Formula & Symmetry & Theory & Result \\
\hline
orthorhombic Sc2Pd2Al & Immm, No. 71 & DFT-r2SCAN & Im ε_inter at ħω = 3 eV 10; Im ε_inter at ħω = 5 eV 9.8 \\
Ba2Ga3Al5 & P-4m2 & DFT-r2SCAN & Im ε_inter at ħω = 3 eV 17; Im ε_inter at ħω = 5 eV 4.4 \\
Zr3NiPt2ZnAl2 & Amm2 & DFT-r2SCAN & Im ε_inter at ħω = 0.5 eV 30; Im ε_inter at ħω = 0.75 eV 30; Im ε_inter at ħω = 1 eV 29; Im ε_inter at ħω = 1.25 eV 29; Im ε_inter at ħω = 1.5 eV 31; Im ε_inter at ħω = 2 eV 27 \\
monoclinic Ba2GaSb2 & C2/m, No. 12 & r2SCAN+rVV10 & Im ε_inter at ħω = 0.5 eV 6.1; Im ε_inter at ħω = 0.75 eV 5.0; Im ε_inter at ħω = 1 eV 5.6; Im ε_inter at ħω = 1.25 eV 7.1; Im ε_inter at ħω = 1.5 eV 8.7; Im ε_inter at ħω = 2 eV 9.7 \\